Crystal; Symmetry; Theory; Shear modulus (VRH average) [GPa]; Isotropic Young's modulus in the Voigt–Reuss–Hill (VRH) scheme [GPa]
orthorhombic InAlO3; Imma, no. 74; SevenNet-0 (machine-learned potential); 87.50; 225.4